First-principles data

beta-Sn3N4 (P63/m) (+1.5% uniaxial strain along [0001]) was studied in SevenNet-l3i5+D3(BJ) (machine-learned potential), where its total energy per atom referenced to zero strain equals 2.271 meV per atom and its uniaxial stress (tension positive) equals 2.813 GPa.